tetragonal MgYSn2 [P4/mmm], applied [001]–[110] shear of +1.5%; r²SCAN; lowest optical phonon at the zone centre (negative if imaginary) 82.68 cm⁻¹
trigonal PbHgSSe [P3m1]; GGA-PBEsol; lowest optical phonon at the zone centre (negative if imaginary) 34.75 cm⁻¹